DFT results

compound; space group; case; method; remark; result
Au4Ag3; Immm; (110) surface, 11.7 Å film; DFT-HSE06; -; density of states N(E) averaged over approximately E_F ± 0.2 eV 0.246 states/eV per atom
MoTa(110) surface; No. 139; 14.4 Å thin film; DFT-r2SCAN; -; density of states N(E) averaged over approximately E_F ± 0.2 eV 0.845 states/eV per atom
FeMoTi2(110) surface; No. 123; 8.5 Å thin film; DFT-HSE06; -; density of states N(E) averaged over approximately E_F ± 0.2 eV 0.832 states/eV per atom
CN3Ti2V2; No. 166; -; DFT (LDA); -; density of states N(E) averaged over approximately E_F ± 0.2 eV 0.558 states/eV per atom
Al2In3Ti3; -; (10-10) thin film, roughly 13 angstroms thick, using the ordered phase's crystallographic axes, outermost aluminum atoms replaced by rhodium; DFT-HSE06; -; density of states N(E) averaged over approximately E_F ± 0.2 eV 0.405 states/eV per atom
Mg2Pd; I4/mcm; (100) surface, 12.6 Å film; DFT (LDA); doubtful; density of states N(E) averaged over approximately E_F ± 0.2 eV 0.470 states/eV per atom
Y5Ag; P4/mmm; (110) surface, 10.0 Å film; DFT-PBEsol; -; density of states N(E) averaged over approximately E_F ± 0.2 eV 1.615 states/eV per atom
Ga2MoTi3(110) surface; No. 123; 11.3 Å thin film; r2SCAN+SOC; -; density of states N(E) averaged over approximately E_F ± 0.2 eV 0.837 states/eV per atom
AgAu5(10-10) surface; No. 189; 4.3 Å thin film; DFT-PBEsol; -; density of states N(E) averaged over approximately E_F ± 0.2 eV 0.254 states/eV per atom
Ni2AuCu; I-4m2; -; DFT-HSE06; -; "density of states N(E) averaged over approximately E_F ± 0.2 eV 0.390 states/eV per atom; electron spin polarization in an energy window around E_F -48.47 %; largest local spin magnetic moment μ_spin 0.880 μ_B"
AuCu(001) surface; No. 141; 12.0 Å thin film; rev-vdW-DF2; doubtful; density of states N(E) averaged over approximately E_F ± 0.2 eV 0.382 states/eV per atom
GaOSc3(10-10) surface; No. 194; 10.5 Å thin film; r2SCAN+rVV10; -; density of states N(E) averaged over approximately E_F ± 0.2 eV 0.968 states/eV per atom
GaLaRh(11-20) surface; No. 194; 4.4 Å thin film; r2SCAN+SOC; doubtful; density of states N(E) averaged over approximately E_F ± 0.2 eV 0.664 states/eV per atom
AlGa2Ta(100) surface; No. 139; 7.6 Å thin film; DFT-r2SCAN; -; density of states N(E) averaged over approximately E_F ± 0.2 eV 0.455 states/eV per atom
AlB2-type TaB2; P6/mmm; (11-20) surface, 4.6 Å film; DFT (LDA); -; density of states N(E) averaged over approximately E_F ± 0.2 eV 0.376 states/eV per atom
AlCa2F8(100) surface; No. 12; 8.8 Å thin film; r2SCAN+D3(BJ)-ATM; -; density of states N(E) averaged over approximately E_F ± 0.2 eV 0.925 states/eV per atom
Ca3NiPd(010) surface; No. 11; 8.3 Å thin film; DFT-r2SCAN; -; density of states N(E) averaged over approximately E_F ± 0.2 eV 0.725 states/eV per atom
CoGeNi(100) surface; No. 26; 9.4 Å thin film; DFT-HSE06; -; "density of states N(E) averaged over approximately E_F ± 0.2 eV 0.182 states/eV per atom; electron spin polarization in an energy window around E_F 17.88 %; largest local spin magnetic moment μ_spin 1.919 μ_B"
AlPdTiZn(110) surface; No. 216; 4.4 Å thin film; DFT-HSE06; -; density of states N(E) averaged over approximately E_F ± 0.2 eV 0.774 states/eV per atom
Ge2In4Sr3(010) surface; No. 12; 4.6 Å thin film; DFT-PBEsol; -; density of states N(E) averaged over approximately E_F ± 0.2 eV 0.842 states/eV per atom
Hf2RuTa(110) surface; No. 123; 11.3 Å thin film; rVV10; -; density of states N(E) averaged over approximately E_F ± 0.2 eV 0.942 states/eV per atom
Ga2Pt2Zn(100) surface; No. 127; 3.5 Å thin film; DFT-r2SCAN; -; density of states N(E) averaged over approximately E_F ± 0.2 eV 0.607 states/eV per atom
Rh5W4Zn; No. 123; -; r2SCAN+SOC; -; density of states N(E) averaged over approximately E_F ± 0.2 eV 0.447 states/eV per atom
TaZn3(10-10) surface; No. 194; 11.9 Å thin film; r2SCAN+SOC; -; density of states N(E) averaged over approximately E_F ± 0.2 eV 0.417 states/eV per atom
AgCuSn(110) surface; No. 216; 8.6 Å thin film; DFT-PBEsol; doubtful; density of states N(E) averaged over approximately E_F ± 0.2 eV 0.323 states/eV per atom
Ta3TiC3Si; Cm; (010) surface, 4.6 Å film; DFT-PBEsol; -; density of states N(E) averaged over approximately E_F ± 0.2 eV 0.501 states/eV per atom
Ni2SbSc(10-10) surface; No. 194; 3.6 Å thin film; EV93; doubtful: the average over energy may be far from the value at the Fermi level itself, and can even change the other way; density of states N(E) averaged over approximately E_F ± 0.2 eV 0.639 states/eV per atom
VW; -; (100) thin film, approximately 8 Å thick; DFT-r2SCAN; doubtful; "density of states N(E) averaged over approximately E_F ± 0.2 eV 0.882 states/eV per atom; electron spin polarization in an energy window around E_F 39.61 %; largest local spin magnetic moment μ_spin 1.797 μ_B"
Sc3CoAg2; Cmmm; (010) surface, 13.7 Å film; DFT-r2SCAN; -; density of states N(E) averaged over approximately E_F ± 0.2 eV 0.765 states/eV per atom
GeNiRh2(110) surface; No. 225; 6.2 Å thin film; HISS; doubtful: the cells may be in different spin or electronic states, so their differences needn't come from the stated change; "density of states N(E) averaged over approximately E_F ± 0.2 eV 0.195 states/eV per atom; electron spin polarization in an energy window around E_F 20.90 %; largest local spin magnetic moment μ_spin 1.399 μ_B"
BaPtZn3(010) surface; No. 36; 12.0 Å thin film; r2SCAN+SOC; -; density of states N(E) averaged over approximately E_F ± 0.2 eV 0.468 states/eV per atom
Al3Cu2Ni2(11-20) surface; No. 160; 5.4 Å thin film; r2SCAN+rVV10; -; density of states N(E) averaged over approximately E_F ± 0.2 eV 0.551 states/eV per atom